DFT results

HfZr2Ga [P4/mmm, No. 123] by r²SCAN => electric field gradient (EFG) V_zz at hafnium nuclei -7.16 ×10²¹ V/m², Hf-site field-gradient asymmetry parameter 0.00, modulus of the hafnium nuclear quadrupole coupling e²Qq/h 583 MHz, highest nuclear quadrupole resonance frequency of hafnium 125 MHz, electric field gradient (EFG) V_zz at zirconium nuclei -1.56 ×10²¹ V/m², Zr-site field-gradient asymmetry parameter 0.24
Sc3Hf [Imm2] by r²SCAN => resistivity × MFP, worst axis 24.1 ×10⁻¹⁶ Ω m², spin polarisation of the current 3 %
SrAg2CoF8 [P1, No. 1] by r2SCAN+U => cell volume per atom 14 Å3/atom
InGeS3 [C2/m, No. 12] by r2SCAN + SOC => valence-band spin splitting 0.00 meV, spin-splitting coefficient α_VB 0.00 eV Å, spin splitting of the conduction band 0.00 meV, conduction-band spin-splitting coefficient α 0.00 eV Å
Au3Ga2Bi2 [C2/m, No. 12] by r²SCAN => Bader partial charge averaged over Au sites -0.72 e, Bader partial charge averaged over Ga sites 0.65 e, Bader partial charge averaged over Bi sites 0.43 e
AlB2-type calcium disilicide by r²SCAN => electric field gradient (EFG) V_zz at calcium nuclei -0.01 ×10²¹ V/m², electric field gradient (EFG) V_zz at silicon nuclei -2.13 ×10²¹ V/m², Si-site field-gradient asymmetry parameter 0.00
YScS2Br2 [Pmm2, No. 25] by r2SCAN+rVV10 => hole density-of-states effective mass 1.5 mₑ, valence band effective density of states N_v at 300 K 4.7e+19 per cm³, E(VB) − E(VB−1) 0.00 eV
Sr2MgGeN [P4/mmm] by r²SCAN => resistivity × MFP, worst axis 69.1 ×10⁻¹⁶ Ω m²